First-principles data

1. Ru(0001)-p(2×2)-O (θ = 1/4, hcp sites), Si atom (bonded to 2 N and 2 C) of intact adsorbed SiMe2(NMe2)2, surface coverage 0.99 nm⁻²: r2SCAN on r2SCAN+rVV10 geometries ground-state Bader charge of Si 2.94 e
2. polar Pca2₁ phase of Hf0.5Zr0.5O2 with 6.25 cat.% La and compensating vacancies on 1.56% of O sites, ε = +1% (biaxial), (001) film, Hf15Zr15La2O63 SQS supercell, uniform P reversal, spacer and polar layers trading places: PBEsol (remark: the same calculation in r2SCAN+rVV10 missed its lab check; real films switch at far lower fields) intrinsic coercive field from max. dE/dP along the path, forward switching 10.9 MV/cm, homogeneous-switching coercive field from the path's steepest slope, backward 13.4 MV/cm
3. gaseous SnMe3(OCH2CF3), name: trimethyl(2,2,2-trifluoroethoxo)tin: ωB97M-V//ωB97X-D3(BJ) (remark: the ion is at best metastable) √⟨r²⟩ of the excess-electron orbital at the anion's equilibrium structure 2.2 Å
4. gas-phase reaction BH2(NEtMe) → BH2 + NEtMe: ωB97M(2)//PBE0-D3(BJ) (remark: not checked against measurements) bond dissociation enthalpy (BDE) at 298 K 557.7 kJ mol⁻¹
5. amorphous In-Zn oxide (In:Zn = 1:3), Zn atom (neighbours O at 1.95, 1.98 and 2.01 Å; nearest metal Zn at 2.88 Å; 1.91 Å from the defect) with the most spin in its sphere at an O vacancy (charge +1; the missing O was bonded to 4 Zn; nearest metals Zn at 1.9 Å, Zn at 2.1 Å, Zn at 2.3 Å, Zn at 2.4 Å and Zn at 3.4 Å): r2SCAN (remark: a learned potential made the glass; the structure isn't a minimum in HSE06; it may ionize in a larger cell; this form is never the stable one in HSE06) integrated s spin density within the atom's PAW sphere 0.058 electrons, p component of the local spin magnetization in the PAW sphere 0.048 electrons, on-site d spin population (PAW sphere) -0.003 electrons
6. transition state of the gas-phase reaction MoH2Cp2 + SiH3NHSiH3 → MoH(N(SiH3)2)Cp2 + H2, singlet path; second reactant: a molecular model of an imide bridge; surface modeled: silicon nitride: ωB97X-D3(BJ) breaking Mo–H bond length 2.37 Å, Mayer bond order (MBO) of the Mo–H bond being broken 0.20, breaking H–N bond length 1.93 Å, Mayer bond order (MBO) of the H–N bond being broken 0.00, r_Mo–N (forming bond) 2.97 Å, BO_Mayer(Mo–N) of the forming bond 0.16
7. bare Cu(111) slab, reaction BuSH → SBu* + H* (by S-H scission; BuSH = butanethiol), 0.88 nm² supercell, gas pressure 10 Pa: transition-state theory on rev-vdW-DF2//r2SCAN+rVV10 (remark: this method missed its lab check on sticking probabilities; assumes that the H is carried off) log10 of the net rate per site in s⁻¹ at 150 °C, ignoring competing reactions 4.4, log10 of the net rate per site in s⁻¹ at 250 °C, ignoring competing reactions 4.2, log10 of the net rate per site in s⁻¹ at 350 °C, ignoring competing reactions 3.8, log10 of the net rate per site in s⁻¹ at 450 °C, ignoring competing reactions 3.4
8. gaseous TiH2⁻, quartet, anion of: titanium dihydride: ωB97M-V//ωB97X-D3(BJ) (remark: the doublet is spin-contaminated, so the true gap may differ much; a ground state's spin is unsure) ΔEel(quartet → doublet) 0.05 eV
9. polar orthorhombic (Pca21) ZrO2 with Ga on 6.25% of the cation sites and compensating vacancies on 1.56% of the O sites, (001) film at -2% biaxial strain, one quasi-random Zr30Ga2O63 cell: r2SCAN+rVV10 (remark: not checked against measurements) a-axis lattice constant 5.156 Å, b-axis length 4.950 Å, c-axis lattice constant 5.143 Å
10. ZnO in the P63mc structure containing 5.9×10²⁰ tin impurities per cubic centimeter on 1.39% of the zinc lattice positions, periodic neutral impurities, r2SCAN lattice of the undoped host, spin-orbit coupling neglected: TASK on r2SCAN geometries (remark: not checked against measurements) dopant-induced VB edge shift (host-core reference) -0.012 eV, band-unfolding weight of the VBM state 98 %, Sn contribution to the valence band maximum 0.0 %
11. the product complex of the gas-phase ligand exchange RhCl3 + Al(CH3)3 → Rh(CH3)Cl2 + Al(CH3)2Cl, singlet: PW6B95-D3(BJ)//ωB97X-D3(BJ) (remark: not checked against measurements; a ground state's spin is unsure) enthalpy relative to the separated reactants at 298 K -351.2 kJ mol⁻¹
12. gas-phase dissociation AuMe(N2) → AuMe + N2: ωB97M-V//ωB97X-D3(BJ) (remark: not checked against measurements) bond dissociation energy at 0 K 0.60 eV
13. reaction MoOCl4(g) + 2 chd(g) → Mo(s) + 2 C6H6(g) + 1/2 O2(g) + 4 HCl(g), chd: 1,3-cyclohexadiene: rev-vdW-DF2 (remark: this method missed its lab check, putting depositions too far uphill) ZPE-uncorrected reaction energy (electronic energies only) 2.84 eV, Gibbs free energy of reaction at 200 °C and 1 bar partial pressure of each gas 0.29 eV, Gibbs free energy of reaction at 300 °C and 1 bar partial pressure of each gas -0.16 eV, Gibbs free energy of reaction at 400 °C and 1 bar partial pressure of each gas -0.61 eV
14. reaction CN* → C* + N* on Ni-terminated δ-Ni2Si(100) (axes b < a < c): harmonic transition-state theory on r2SCAN+rVV10//rev-vdW-DF2 (remark: the same calculation in rev-vdW-DF2 missed its lab check on barriers; the surface itself rearranges; a much lower path may exist) log10 kf(200 °C) in s⁻¹ -18.0, log10 kf(300 °C) in s⁻¹ -12.7, log10 kf(400 °C) in s⁻¹ -9.0, log10 of the reverse rate coefficient in s⁻¹ per surface site at 300 °C, for unit coverages of the reacting species -0.6
15. TiN(100) (clean surface), reaction [C4H9S]* + Ru(dmbd)(CO)3 → [C4H9S]Ru(dmbd)(CO)2* + CO (Ru(dmbd)(CO)3 = tricarbonyl(2,3-dimethylbutadiene)ruthenium) at a full inhibitor layer of butanethiol (bound by BuSH → C4H9S* + ½ H2; 5.6 per nm²), less one molecule per cell,, 1.78 nm² supercell, gas pressure 10 Pa: transition-state theory on optB88-vdW//r2SCAN+rVV10 (remark: not checked against measurements; a spectator ligand has slipped on or left its metal; from a constrained structure, not a true saddle; the reference layer relaxed to a lower form; with estimated vibrations) log10 of the rate constant of the reverse reaction in s⁻¹ at 250 °C 9.3
16. diamond(100) slab with H surface coverage of 4.0 atoms per square nanometre, built from the bare (2×1) surface with symmetric dimers, 1.01 nm² surface cell: r2SCAN+rVV10 (remark: from a provisional projection; r2SCAN+rVV10's magnetism here may be an artefact) ICOHP(H-C), mean for added H bonded to 1 C -8.33 eV, ICOBI-derived mean bond order of H–C bonds formed by added H having 1 C in the first coordination shell 0.91